formula; system; functional; remark; peak cross-section of the O K-edge absorption (1st of 2 peaks) [Mb]; peak cross-section of the O K-edge absorption (2nd of 2 peaks) [Mb]
amorphous In-Zn oxide (In:Zn = 1:1); mean spectrum of 32 random O atoms, defect-free, 1 eV broadening, energy scale calibrated to ZnO's measured peak; r2SCAN with half a core hole; "not checked against measurements; a learned potential made the glass"; 0.91; 0.94